First-principles data

When monoclinic K8Ag2Au2BiSb3 (space group Cm, #8) is calculated with DFT (PBE), the average distance between Sb and its 2 nearest neighbours is 2.707 Å and the average distance between Bi and its 2 nearest neighbours is 2.791 Å.
We ran DFT (PBEsol) on K4AgAuSb2 (space group C2/m) and found that its average distance between Sb and its 2 nearest neighbours is 2.664 Å.